Crystal, Symmetry, Functional, Result
cesium sodium bromide CsNa4Br5, C2/m, r2SCAN+rVV10, distance between the nearest sodium and bromine atoms 2.86 Å; distance between the nearest cesium and bromine atoms 3.49 Å
cesium potassium tin iodide CsKSnI4, I4mm, r2SCAN+rVV10, distance between the nearest tin and iodine atoms 3.05 Å; distance between the nearest potassium and iodine atoms 3.50 Å; distance between the nearest cesium and iodine atoms 3.66 Å